formula; space group; case; theory; result
GaAlB2N4; P-6m2; -; LDA; CBM effective mass 0.75 mₑ
AlAsBSb; P3m1, no. 156; -; PET-MAD-S 1.6 (machine-learned potential); cell volume per atom 20.7 Å³ per atom
Al₄N₆ScY; Cm, no. 8; -1.5% biaxial strain parallel to (001); PBE; "directional harmonic mean hole mass ⟨1/m_h*⟩⁻¹ 0.493 mₑ; E_strained − E_unstrained 3.117 meV per atom; average in-plane stress (σ_xx + σ_yy)/2 (tensile > 0) -3.561 GPa"
mitrofanovite Pt₃Te₄; -; (0001) in-plane biaxial strain of +1.6%, no out-of-plane cell relaxation; LAK; density of electronic states g(E) within roughly 0.2 eV on either side of the Fermi level 0.312 states/eV per atom